Formula & Space group & Case & Method & Remark & Binding energy (positive if they attract) [eV] \\
\hline
Cu (copper) & Fm-3m & Al_Cu-N_i pair, 108-site supercell, pair separation 4.05 Å, 1 common host neighbor, N coordinated by 6 Cu & RPBE on rescaled r²SCAN geometries & not checked against measurements & 0.018 \\